{"formula": "a-InGaZnO4 model prepared by cooling at 3 K/ps", "case": "Zn atom (bonded to 4 O; 2.99 Å from the defect) at interstitial H (charge +1; as a hydroxyl; nearest metals Zn at 2.3 Å, Ga at 2.4 Å, In at 2.5 Å, In at 2.8 Å and Zn at 3.0 Å)", "xc": "HSE06 on r2SCAN geometries", "remark": "such values missed their lab check; a learned potential made the glass; includes a lasting rearrangement of the glass", "⁶⁷Zn quadrupolar coupling constant C_Q [MHz]": 22.0}